{"formula": "clean W(110)", "case": "surface W atom (bonded to 10 W, and to Cl of the adsorbate; level with the adsorbate-free surface's top heavy atom; one of 10 alike) beside the adsorbed product of the step MoCl3* → MoCl2* + Cl* (earlier: MoCl5 dissociates at its bond to Cl, then the fragment gives Cl to the face), at a coverage of 0.88/nm²", "xc": "RPBE ΔSCF on r2SCAN+rVV10 geometries", "remark": "its lab check passed, but had no case like this; one Cl had left the Mo atom beforehand, which the equation doesn't show; the product may have lower forms", "Fermi-referenced W 4f7/2 XPS binding energy calibrated to a single measured peak [eV]": 31.18, "ΔBE(W 4f7/2) vs. the substrate peak [eV]": -0.21}
{"formula": "monoclinic HfO2", "sg": "P21/c", "case": "interstitial Li, net spin 0 μB at charge +1 and 1 μB at charge 0", "xc": "DD-r2SCAN", "remark": "one charge is never the lowest (negative U)", "total mass-weighted distortion ΔQ (+1/0) [amu^½ Å]": 2.44, "largest atom displacement on changing charge state, +1/0 [angstrom]": 0.20}
{"formula": "67° (1̄ 3 1̄)/(2̄ 0 1) asymmetric grain boundary in C54-TiSi₂", "case": "cell setting with a < b < c", "xc": "r2SCAN + Landauer transport", "remark": "this method missed its lab check on pure metals' clean boundaries; a form of nearly equal energy has another resistance", "area-normalized resistance [fΩ m²]": 2.03, "mean electron reflectivity seen from the (1̄ 3 1̄) grain [%]": 55.1, "mean electron reflectivity seen from the (2̄ 0 1) grain [%]": 58.2, "ballistic Landauer conductance per unit area [×10¹⁵ S/m²]": 0.2792}
{"formula": "amorphous 2:1:1 indium-gallium-zinc oxide", "case": "In atom (bonded to 6 O; 3.90 Å from the defect) at an O vacancy holding one H (charge +1; as H on metal; the missing O was bonded to 1 In, 1 Ga and 1 Zn; nearest metals Ga at 1.8 Å, In at 2.3 Å, Zn at 2.6 Å, Ga at 3.3 Å and Zn at 3.5 Å)", "xc": "r2SCAN meta-GGA", "remark": "not checked against measurements; a learned potential made the glass; without the cell's charged background, about 0.2 eV higher per unit of positive charge; with the core hole its sign may differ", "initial-state In 1s core-level binding energy shift relative to the In average in the defect-free film [eV]": 0.46, "initial-state In 1s core-level shift (CLS) from the same atom's binding energy in the pristine structure [eV]": -0.01}